{"formula": "GaZn12Au6", "sg": "R-3, rhombohedral", "xc": "r²SCAN", "ΔE_f [eV/atom]": -0.1}
{"formula": "CdPd2Sc", "sg": "Fm-3m, cubic", "xc": "r²SCAN", "ΔE_f [eV/atom]": -0.8}
{"formula": "Mg4IrGe", "sg": "C2/c", "xc": "r²SCAN", "ΔE_f [eV/atom]": -0.2}
{"formula": "Bi3Pt3Sr", "sg": "P6_3/m, hexagonal", "xc": "r2SCAN+rVV10", "ΔE_f [eV/atom]": -0.5}
{"formula": "BeSe2O5", "sg": "P-1", "xc": "r2SCAN+rVV10", "ΔE_f [eV/atom]": -1.3}
{"formula": "N2H8TiF5", "sg": "Pnma, orthorhombic", "xc": "r2SCAN+U+rVV10", "ΔE_f [eV/atom]": -1.7}
{"formula": "Ni4Sb", "sg": "I4/m, tetragonal", "xc": "r²SCAN", "ΔE_f [eV/atom]": -0.1}
{"formula": "Na2BaSe2O6", "sg": "P-1, triclinic", "xc": "r²SCAN", "ΔE_f [eV/atom]": -1.7}